Calculated properties

crystal; symmetry; case; theory; remark; result
α-cristobalite SiO2(101) with 4.9 single silanols per nm²; -; "C atom (in a molecule with no bond to the surface; bonded to 2 H and 2 C; one of 5 alike) of intact adsorbed (1,5-cyclooctadiene)(ethylcyclopentadienyl)iridium, coverage 0.61 per nm²"; HSE06 ΔSCF on r2SCAN+rVV10 geometries; its lab check passed, but had no case like this; EB(C 1s) (adsorbate-free surface E_vac = 0, calibrated to one experimental line) 290.05 eV
CCC adsorbed on Al/Cu-terminated θ-CuAl2(101); -; -; RPBE//rev-vdW-DF2; "the same calculation in rev-vdW-DF2 missed its lab check; the surface itself rearranges"; E_form using CH4 gas and H2 gas as references 6.69 eV
reaction Co(iPr-amd)2* → Co(CH3CH(CH3)NC(CH3)NC(CH3)CH3)(iPr-amd)* + H* on Co/Si-terminated CoSi(100) precovered with 3.8 I per nm²; -; 1.56 nm² cell, iPr-amd: N,N'-diisopropylacetamidinate; harmonic transition-state theory on RPBE//rev-vdW-DF2; "the program warned about an electronic state; the search may have missed a lower arrangement of the layer; any barrier to entering the layer is left out; may be too fast, as any rise to the separated fragments isn't counted; may be bound too weakly, as this method favours another spin"; log10(reaction probability per collision from the gas) at 300 °C, site blocking by the layer ignored -27.0
amorphous-state ZrF4; -; reaction Zr(C2H5)2* + F* + Zn(C2H5)2(g) → Zr(C2H5)3* + ZnF(C2H5)(g) at a top Zr atom (originally bonded to 6 F), lateral cell area of 1.39 nm²; ωB97M-V//r2SCAN+rVV10; "not checked against measurements; one site of one small amorphous model"; reaction energy of the ligand uptake step 1.59 eV
initially bare Pd(111), after adsorbing 1.3 F per nm²; -; reaction 1/2 F2(g) → F(surface), 0.79 nm² cell; r2SCAN+rVV10; "this method missed its lab check; its electronic state is in doubt; r2SCAN+rVV10's magnetism here may be an artefact"; mean reaction energy between zero coverage and this coverage -2.51 eV
the gas-phase ligand exchange Cu(iPr-amd) + SiCl4 → CuCl + SiCl3N(C(CH3)(NCH(CH3)2))(CH(CH3)2); -; iPr-amd: N,N'-diisopropylacetamidinate; transition-state theory with Eckart tunneling on PBE0-D3(BJ)//ωB97X-D3(BJ); "not checked against measurements; overstated, as the saddle lies below the reactants; the pair may be trapped as a complex"; "log10 rate constant (cm3 molecule-1 s-1, 100 °C, high-P limit) -16.0; log10 rate constant (cm3 molecule-1 s-1, 200 °C, high-P limit) -16.0; log10 rate constant (cm3 molecule-1 s-1, 300 °C, high-P limit) -16.0; log10 rate constant (cm3 molecule-1 s-1, 400 °C, high-P limit) -15.9"
elementary step SiH3N(CH3)2* → N(CH3)2* + SiH3* on the Si-terminated tetragonal MoSi2(112) slab bearing 14.5 F per nm²; -; simulation cell of 1.24 nm² in the surface plane; optB88-vdW//rev-vdW-DF2; "the same calculation in rev-vdW-DF2 missed its lab check on clean surfaces' barriers; the surface itself rearranges; the layer has a lower arrangement that the search missed; the barrier may be too high, as the path starts above the reactants' lowest state; the layer rearranges into a higher form than its reference, and a lower one may exist; may include a further rebuilding of the surface"; activation barrier relative to the adsorbed reactant 2.85 eV
amorphous In-Ga-Zn oxide (In:Ga:Zn = 3:2:1); -; "O atom (bonded to 2 In, 1 Ga and 1 Zn; 3.97 Å from the defect) at an O vacancy holding one H (charge +1; as H on metal; the missing O was bonded to 2 In and 1 Ga; nearest metals In at 1.9 Å, In at 2.1 Å, Ga at 2.7 Å, Ga at 3.1 Å and Ga at 3.4 Å)"; HSE06 on r2SCAN geometries; "such values missed their lab check; a learned potential made the glass"; nuclear quadrupole coupling constant C_Q of ¹⁷O -2.75 MHz
GeH4 on rutile TiO2(110) with a fluorinated surface of 5.2 terminal and 5.2 bridging F per nm²; -; molecular adsorption, coverage 0.87 nm⁻²; r2SCAN+rVV10; "the surface is metastable, as it has a lower form; at best metastable, as a reacted form is lower in r2SCAN+rVV10"; "total Bader charge summed over the adsorbate atoms, net of nuclear charge 0.03 e; shift in the local vacuum level above the surface upon adsorption -0.04 eV"
gaseous In(NMe2); -; name: (dimethylamido)indium; G0W0@ωB97X-D3(BJ)//ωB97X-D3(BJ); -; binding energy of occupied level 1 counted down from the HOMO, degenerate levels counted once 7.7 eV
reaction Mo(CH2CHCH2)Cp(CO)2* → Mo(CH2CHCH2)Cp(CO)* + CO* on Mo(321) precovered with 10.8 H per nm²; -; simulation cell of 1.67 nm² in the surface plane; RPBE//rev-vdW-DF2; "an adsorbate's ring lies on the surface, and has nearly left its metal; the saddle has no imaginary mode on a rigid slab; the reactant is unbound in this method, so this means little; the top lies below the separated reactants or products"; activation barrier relative to the adsorbed reactant -0.02 eV
clean (2 × 1) Si(001) surface; -; band of the antisymmetric Si-Cl stretch of Cl bonded to Si (2 modes per cell) at the reacting site after the step SiHCl3(g) → SiCl3* + H* (at the two atoms of one dimer (bare Ge and bare Ge)), lateral cell size 2.4 nm²; DFT-PBEsol; "not checked against measurements; the product may have lower forms"; out-of-plane IR intensity per cell 26 km/mol
a 5-atom Ti cluster on monolayer MoSe2; -; lowest heaped or upright form; r2SCAN+rVV10; -; "d_min(Ti-Ti) in the cluster 2.48 Å; d_min(Se_surf) 2.39 Å; cluster charge by Bader (QTAIM) partitioning 2.84 e; net Hirshfeld spin moment of the cluster 5.4 μB; cluster–support adhesion energy, E_adh (gas-phase cluster fixed in the adsorbed geometry as reference, positive for binding) 5.99 eV"
Mo3Al; Pm-3n, #223; Ar bound to the Al vacancy, Ar at a site neighboring 12 Mo; DFT-r2SCAN; -; "q_Bader(Ar) -0.33 e; volume of the Ar atom's Bader basin 14.1 Å³"
amorphous oxide of In and Ga in the atomic ratio 1:2; -; "O atom (of a hydroxyl; neighbours Ga at 1.90 Å (which has 4 O), Ga at 1.95 Å (5 O); H at 1.002 Å; 1.0 Å from the defect) at interstitial H (charge +1; as a hydroxyl; nearest metals Ga at 2.2 Å, Ga at 2.4 Å, Ga at 2.5 Å, In at 2.9 Å and Ga at 3.3 Å), 1 eV broadening applied, energy calibrant: measured ZnO peak"; LAK with a full core hole on r2SCAN geometries; "not checked against measurements; a learned potential made the glass"; "absolute height of the 1st of 2 peaks in the oxygen K-edge absorption spectrum 1.20 Mb; σ_peak (O K-edge, 2nd of 2 peaks) 1.04 Mb"
hydroxylated monoclinic HfO2(001), with 7.6 bridging OH per nm²; -; "C atom (in C2H5Zn; bonded to 2 H, C and Zn) of the adsorbed product of the step O-H* + ZnEt2 → O-ZnEt* + C2H6, coverage 0.95 per nm²"; r2SCAN ΔSCF on r2SCAN+rVV10 geometries; "not checked against measurements; the product may have lower forms"; "C 1s binding energy shift referenced to C bonded to 2 H, C and Zn in gaseous diethylzinc -1.03 eV; ΔEi for C 1s relative to C bonded to 2 H, C and Zn in gaseous ZnEt2 0.00 eV; final-state (screening) part of the C 1s shift (relative to C bonded to 2 H, C and Zn in gaseous ZnEt2) -1.03 eV"
elementary step RuCl4* + AlCl2* → AlCl3* + RuCl3* on Al/Ru-terminated RuAl(110); -; -; optB88-vdW//rev-vdW-DF2; this method puts whole depositions too far uphill; ΔE of reaction with adsorbates at infinite separation 0.31 eV
AlN with dual cation substitution by Mg (6.25%) and Mo (2.08%) in the layered-hexagonal (h-BN-type) phase, layers held planar; -; 0 GPa, Al44Mg3MoN48 quasirandom supercell, single configuration; DFT (LDA); not checked against measurements; "a-axis length 3.295 Å; unit-cell dimension along the c axis 4.126 Å"
CdTe (F-43m) at a substitutional Cu doping level of 4.5×10²⁰ cm⁻³ (Cd-site dopant fraction x = 3.12%); -; neutral dopants in a periodic supercell, lattice constants fixed at the undoped r2SCAN+rVV10 values, without SOC; TASK on r2SCAN geometries; the same calculation in HSE06 missed its lab check; calculated bandgap shift upon doping, measured between the host-like band edges -0.126 eV
wurtzite AlN; P63mc; Ga on Al's site next to interstitial N, charge -3, C1 but nearly Cs symmetry, local vibrational mode: the only one found about its light atoms, mainly a stretch of Al-N; DFT-r2SCAN; -; "ω_harm 964 cm⁻¹; harmonic frequency ω with nitrogen-15 substituted for the defect's nitrogen-14 atom 956 cm⁻¹"
NbN; Fm-3m, #225; constant hydrostatic P = −2 GPa, tension ∥ [111], other σij relaxed, σ and ε referenced to the state under P alone; RPBE; in r2SCAN the structure is unstable, or nearly so, even before it's strained; "Cauchy stress at 1% tensile strain 1.72 GPa; Cauchy stress at 2.5% tensile strain 4.51 GPa; Cauchy stress at 5% tensile strain 9.50 GPa; Cauchy stress at 7.5% tensile strain 13.7 GPa; Cauchy stress at 10% tensile strain 17.1 GPa; Cauchy stress at 12.5% tensile strain 19.2 GPa"
hydroxylated β-Ga2O3(010), with 5.8 terminal OH and 5.8 bridging OH per nm²; -; "surface O atom (bonded to H and Ga, and to Ti of the adsorbate; 0.3 Å below the adsorbate-free surface's top heavy atom) beside the adsorbed product of the step O-H* + Ti(NMe2)4 → O-Ti(NMe2)3* + HNMe2, coverage 0.73 per nm²"; r2SCAN on r2SCAN+rVV10 geometries; the product may have lower forms; "Bader charge on O in the ground state -1.26 e; Bader charge of O with the core hole (hole charge included) -0.82 e"
W(NtBu)2(NMe2)2 adsorbed on hydroxylated rutile SnO2(110), with 4.7 terminal OH and 4.7 bridging OH per nm²; -; molecular adsorption, coverage 0.58 nm⁻²; r2SCAN+rVV10; "the gap nearly closes, so it's sensitive to the cell and method; at best metastable, as a reacted form is lower in r2SCAN+rVV10"; "substrate deformation energy E_def,sub 0.05 eV; adsorbate contribution to the deformation energy 0.09 eV; interaction energy of the deformed adsorbate and surface -1.10 eV; ΔEc,nl on adsorption (nonlocal dispersion term) -0.78 eV"
m-ZrO2; -; Mg_Zr-Ti_Zr, lowest formation energy configuration for each q; DFT-HSE06; "the pair may not be bound; the supercell may bias an open shell's anisotropy; its two charges lie on unlike sites or axes; not checked against measurements"; "defect level E(-2/-3) − Ev, hydrostatic strain with ΔV/V₀ = -1.5% 4.378 eV; defect level E(-2/-3) − Ev, hydrostatic strain with ΔV/V₀ = +1.5% 4.251 eV; CTL (-2/-3) referenced to the valence band edge, -2% in-plane biaxial strain on (001) 4.592 eV; CTL (-2/-3) referenced to the valence band edge, +2% in-plane biaxial strain on (001) 4.088 eV; ε(-2/-3) − E_VBM under [100] uniaxial stress at -1% strain 4.363 eV; ε(-2/-3) − E_VBM under [100] uniaxial stress at +1% strain 4.243 eV"